The (100) surface of orthorhombic Sc2Co2Si (space group No. 71) (3.8 Å thick film) was studied in LDA, where its electronic density of states near the Fermi level (within about 0.2 eV) equals 0.840 states/eV per atom. A freestanding sheet of monoclinic PdSnS4 (space group No. 10) (2L) was studied in HSE06+D3, where its energy of cleavage equals 0.28 J m⁻². Within HSE06, a V_O[0] center (2-fold site) in a sheet of HfMo2O8 (33 atoms/cell) is found to have an IP of 7.23 eV. hexagonal GdNiAl (space group No. 189) was studied in SevenNet-0 (machine-learned potential), where its E_f equals -0.60 eV per atom. cubic Pt3Au (space group No. 221) was studied in r2SCAN, where its Debye temperature (elastic) equals 218.5 K. Within PBEsol+D3(BJ), La3LuO6 (space group Cm) is found to have an electron effective mass m* of 1.45 m₀. tetragonal HfNi2Cu (space group No. 139) was studied in HSEsol, where its electronic density of states near the Fermi level (within about 0.4 eV) equals 0.294 states/eV per atom. The (11-20) surface of hexagonal BaAuO2 (space group No. 194) (6.3 Å thick film) was studied in r2SCAN, where its work function Φ equals 4.51 eV. Within optB86b-vdW, orthorhombic Ta2Ru (space group No. 69) (remark: doubtful: the average over energy may be far from the value at the Fermi level itself, and can even change the other way) is found to have an electronic density of states near the Fermi level (within about 0.4 eV) of 0.816 states/eV per atom. A V_Ni[0] center (site 4 of 4) in orthorhombic RhCoNi4Al6 (space group No. 25) (24 atoms/cell) was studied in rMS-RPBEl, where its electronic density of states near the Fermi level (within about 0.4 eV) equals 0.406 states/eV per atom, its spin polarization near E_F equals 2.07 % and its maximum spin magnetic moment on a single atom equals 0.901 μ_B. orthorhombic TaMo3W4B4 (space group No. 38) was studied in PET-OMat-S (machine-learned potential) (remark: doubtful: the cell and its end members may not have kept one structure), where its TaWB–MoWB mixing energy (P4/mbm endmembers as reference) equals 6.270 meV atom⁻¹. The (11-20) surface of rhombohedral FrNbF6 (space group No. 148) (4.1 Å thick film) was studied in TM (remark: doubtful: it includes the strain energy of another functional's geometry), where its surface formation energy equals 0.13 J m⁻². BaAlGaSe4 (space group Ama2) was studied in PET-MAD-S 1.6 (machine-learned potential), where its isotropic shear modulus μ (Hill approximation) equals 17.74 GPa, its isotropic Young's modulus in the Voigt–Reuss–Hill (VRH) scheme equals 44.44 GPa, its ω_max(Γ) of the simulation cell equals 398.8 cm^-1, its BaGa2Se4–BaAl2Se4 mixing energy (Cccm endmembers as reference) equals 1.211 meV atom⁻¹, its Poisson's ratio (Voigt–Reuss–Hill average) equals 0.253 and its polycrystalline P-wave velocity equals 3.469 km s⁻¹. Within MS1, an In_Si center (site 1 of 6) in triclinic ordered Sn0.5Si3Ge1.5C2 (space group No. 1) (site fraction 1/18) is found to have an electronic density of states near the Fermi level (within about 0.4 eV) of 0.093 states/eV per atom. Within LDA, monoclinic Sr2IrRhO8 (space group No. 5) (remark: doubtful: it includes the strain energy of another functional's geometry) is found to have an E_f of -1.79 eV per atom. The (110) surface of tetragonal Al2SiSe (space group No. 122) (8.0 Å thick film) was studied in PBEsol, where its electron affinity (EA) equals 4.40 eV. Within r2SCAN, a neutral Pt vacancy (10-fold site) in HfPtAl (space group P-62c) (36-atom cell, from the pure elements) is found to have a ΔE_f of 4.34 eV. The (001) surface of orthorhombic SrIrIn2Ga2 (space group No. 51) (14.5 Å thick film) was studied in HSE06, where its work function Φ equals 3.09 eV. Within r2SCAN, tetragonal Fe3ZnAl4 (space group No. 123) (remark: doubtful) is found to have an electronic density of states near the Fermi level (within about 0.4 eV) of 0.526 states/eV per atom, a spin polarization near E_F of -2.27 % and a maximum spin magnetic moment on a single atom of 2.434 μ_B. A Pt_Sn center in monoclinic Cu2SnTe3 (space group No. 8) (site fraction 1/5) was studied in r2SCAN+SOC, where its electronic density of states near the Fermi level (within about 0.4 eV) equals 0.309 states/eV per atom. Within HSE06, a V_Tl[0] center in rhombohedral Na2AgTlF6 (space group No. 146) (40 atoms per supercell, pure elements as reference) is found to have a ΔE_f of 4.51 eV. Within r2SCAN, a Mn_Cr center in Ti2Cr2AlC3 MAX phase (25% Mn doping) (remark: doubtful) is found to have a unit-cell parameter c of 22.69 Å. Within LDA, the (0001) surface of hexagonal Ru3Ir (space group No. 194) (8.6 Å thick film) is found to have an electronic density of states near the Fermi level (within about 0.2 eV) of 1.150 states/eV per atom. A V_Ni[0] center (site 3 of 3) in tetragonal Ca2Ni3P4 (space group No. 115) (36 atoms/cell) was studied in LDA, where its electronic density of states near the Fermi level (within about 0.4 eV) equals 0.490 states/eV per atom. Within PBEsol, tetragonal CaSiN2 (space group No. 122) is found to have a hole conductivity effective mass (directional harmonic mean) of 1.272 m₀, an isotropic shear modulus μ (Hill approximation) of 77.70 GPa, an isotropic Young's modulus in the Voigt–Reuss–Hill (VRH) scheme of 197.3 GPa, a C11 of 346.6 GPa and a C12 of 72.26 GPa. monoclinic ordered In0.75Ga0.25As0.625Sb0.375 (space group No. 8) was studied in r2SCAN0, where its calculated widest band gap in the vicinity of the Fermi level equals 1.045 eV and its calculated HOMO-LUMO energy gap ΔE_HL equals 1.045 eV. Within PET-MAD-S 1.6+D3(BJ) (machine-learned potential), the (100) surface of distorted perovskite CaHfS3 (13.9 Å thick film) is found to have a surface formation energy of 0.94 J m⁻². Within rMS-RPBEl, the (001) surface of Ti2MoGe6 (space group C222) (6.7 Å film) (remark: doubtful: it includes the strain energy of another functional's geometry) is found to have a surface formation energy of 1.57 J m⁻². Within vdW-DF-cx, a Ni_Li center (site 2 of 2) in orthorhombic Cs2Li3GaO4 (space group No. 72) (site fraction 1/12) (remark: doubtful: it includes the strain energy of another functional's geometry) is found to have a substitutional energy of 3.77 eV. Within HISS+SOC, the (100) surface of IrRhNi2 (space group I-4m2) (3.6 Å film) is found to have a calculated band gap of 0.00 eV. In substituting for Ga in Y4PdAg2Ga (space group R-3m) (1 in 4) was studied in MACE-MPA-0 (machine-learned potential), where its substitutional energy equals 0.21 eV. Within TM, the (001) surface of tetragonal TaNi (space group No. 129) (5.8 Å thick film) is found to have a work function Φ of 4.59 eV.